DFT results

compound, system, functional, remark, result
"chlorinated monoclinic HfO2(-111), with 2.3 terminal Cl and 6.9 bridging Cl per nm²", "one impact of a neutral 25 eV Ar atom, incident along the normal, on a line that passes 0.48 Å from Cl 1.1 Å above the top and 1.72 Å from Hf 0.6 Å below the top, slab at 0 K", r²SCAN molecular dynamics, "not checked against measurements; one trajectory, not a mean", exit energy of the reflected Ar 1.69 eV; kinetic energy of reflected argon normalised to its impact energy (E/E0) 6.8 %; angle of reflection θr of Ar relative to the normal 11 deg; scattering angle θ of reflected argon (from the direction of incidence) 169 deg
clean (100) surface of silicon with buckled dimers in a p(2×2) arrangement, "one impact of a neutral 50 eV Ar atom, incident along the normal, on a line that passes 1.79 Å from Si at the top and 0.84 Å from Si 1.4 Å below the top, slab at 0 K", r²SCAN molecular dynamics, "not checked against measurements; one trajectory, not a mean", exit energy of the reflected Ar 3.41 eV; kinetic energy of reflected argon normalised to its impact energy (E/E0) 6.8 %; angle of reflection θr of Ar relative to the normal 39 deg; scattering angle θ of reflected argon (from the direction of incidence) 141 deg
pristine Ru(0001), "one impact of a neutral 25 eV Ar atom, incident along the normal, aimed at a point 0.1 Å from the middle of the widest gap between the top atoms, on a line that passes 1.46 Å from Ru at the top and 1.58 Å from Ru at the top, slab at 0 K", r²SCAN molecular dynamics, "not checked against measurements; one trajectory, not a mean", exit energy of the reflected Ar 3.24 eV; kinetic energy of reflected argon normalised to its impact energy (E/E0) 13.0 %; angle of reflection θr of Ar relative to the normal 8 deg; scattering angle θ of reflected argon (from the direction of incidence) 172 deg
amorphous SiO2 (1.4 free OH nm⁻²), "one impact of a neutral 15 eV Ar atom, incident along the normal, aimed at a point 0.1 Å from the middle of the widest gap between the top atoms, on a line that passes 0.78 Å from O 3.4 Å below the top and 1.48 Å from Si 3.7 Å below the top, slab at 0 K", RPBE molecular dynamics, "not checked against measurements; one trajectory, not a mean; a learned potential made the glass", exit energy of the reflected Ar 1.93 eV; kinetic energy of reflected argon normalised to its impact energy (E/E0) 12.9 %